r2SCAN+rVV10 gives Cs2Rb3NpS6 [C2/m] an average volume per atom of 33.6 Å³ per atom.
r²SCAN gives TaNb4Ir5 [P4/mmm] an average volume per atom of 15.8 Å³ per atom.